Simulation summary

| Compound | Space group | Method | Remark | Result |
|---|---|---|---|---|
| Ba₅Sb₃F | I4/mcm | HSE06+SOC | - | Seebeck tensor component Saa at 600 K without doping 77 μV K⁻¹; Seebeck tensor component Saa at 900 K without doping 63 μV K⁻¹; intrinsic Seebeck coefficient along the c axis at 600 K -664 μV K⁻¹; intrinsic Seebeck coefficient along the c axis at 900 K -529 μV K⁻¹ |
| Bi₂OSe₂ | Cmc2₁ | r2SCAN+SOC | The undoped crystal's own electrons and holes change the coefficient by 10 μV/K or more up to 10¹⁸ per cm³ at 600 K and up to 10¹⁹ at 900 K, and the second set's often at heavier doping and lower temperature too. Those values, of which some even have their sign reversed, hang on the gap, and on giving electrons and holes the same relaxation time. r2SCAN usually makes a gap too narrow. HSE06 gives these bands a gap of 0.79 eV | undoped Seebeck coefficient at 300 K -463 μV K⁻¹; undoped Seebeck coefficient at 600 K -225 μV K⁻¹; undoped Seebeck coefficient at 900 K -169 μV K⁻¹ |